{"formula": "CH₃CHOH adsorbate on Rh(111) predosed with 1.3 hfac per square nanometre", "case": "1.57 nm² cell, hfac: hexafluoroacetylacetonate", "xc": "rev-vdW-DF2", "net Bader charge on the adsorbate [e]": 0.04, "work function change on adsorption [eV]": -0.37, "highest harmonic wavenumber of the adsorbate [cm-1]": 3489}
{"formula": "CH3O adsorbed on Ru(0001) precovered with 1.9 (Cp) per nm²", "case": "1.59 nm² cell", "xc": "rev-vdW-DF2", "net Bader charge on the adsorbate [e]": -0.53, "work function change on adsorption [eV]": -0.15, "highest harmonic wavenumber of the adsorbate [cm-1]": 2966}